r²SCAN+rVV10 with HSE06 band edges run on rhombohedral NaLuS2 (0001)/orthorhombic Ta3N5 (001) heterostructure finished: valence-band edge of NaLuS2 above that of Ta3N5 = -0.413 eV, conduction-band edge of NaLuS2 above that of Ta3N5 = 0.599 eV
r²SCAN+rVV10 run on P-4m2 AlInAs2(112) [zincblende (110)] on P63/mmc MoS2(0001) finished: work of separation W_sep = 0.253 J/m^2, shortest nearest-neighbour distance across the interface = 3.30 Å, interface dipole Δ = -0.120 eV